Simulation summary

Within ωB97X-D3(BJ), gaseous V(SiH3)Cl3 (name: trichloro(silyl)vanadium) is found to have a V-Si distance of 2.437 Å, a shortest V-Cl distance (center to ligand) of 2.120 Å, a longest V-Cl distance (center to ligand) of 2.139 Å, a smallest Cl-V-Cl angle of 113 degrees, a largest Cl-V-Cl angle of 123 degrees and a smallest Cl-V-Si angle of 92 degrees.